Calculated properties

At the r2SCAN level, In3Au2Sb2P3 (Cm, no. 8) shows an E_form of 0.04 eV atom⁻¹.

At the PBEsol level, Sc5N4 (R-3m, no. 166) shows an E_form of -1.87 eV atom⁻¹.

At the PET-MAD-S 1.6 (machine-learned potential) level, Sr2Zn2HgAl (P-6m2, no. 187) shows an E_form of -0.32 eV atom⁻¹.

According to HSE06, La3ZnN (R-3c, no. 167) (remark: doubtful: it includes the strain energy of another functional's geometry) has an E_form of -0.75 eV atom⁻¹.